Computed values

1. (001) surface of rutile (P42/mnm) TiO2, with water at a chemical potential of -1.0 eV from a free molecule's energy at 0 K, lowest termination found: r2SCAN+rVV10 (remark: not checked against measurements) water coverage 9.5 H2O per nm²
2. ZrO2 (110) surface (monoclinic, bulk space group P21/c), with water at a chemical potential of -1.5 eV from a free molecule's energy at 0 K, lowest termination found: r2SCAN+rVV10 (remark: not checked against measurements) water coverage 5.2 H2O per nm²
3. HfO2 (010) surface (monoclinic, bulk space group P21/c), with water at a chemical potential of -1.0 eV from a free molecule's energy at 0 K, lowest termination found: r2SCAN+rVV10 (remark: not checked against measurements) water coverage 7.6 H2O per nm²
4. (100) surface of cubic (fluorite, Fm-3m) CeO2, with water at a chemical potential of -1.0 eV from a free molecule's energy at 0 K, lowest termination found: r2SCAN+rVV10 (remark: not checked against measurements) water coverage 6.8 H2O per nm²
5. (112) surface of tetragonal (P42/nmc) Hf0.5Zr0.5O2, indexed on the primitive cell, with water at a chemical potential of -1.5 eV from a free molecule's energy at 0 K, lowest termination found: r2SCAN+rVV10 (remark: not checked against measurements) water coverage 2.7 H2O per nm²
6. the (10-10) surface of wurtzite (P63mc) AlN, with water at a chemical potential of -1.0 eV from a free molecule's energy at 0 K, lowest termination found: r2SCAN+rVV10 (remark: not checked against measurements) water coverage 13.0 H2O per nm²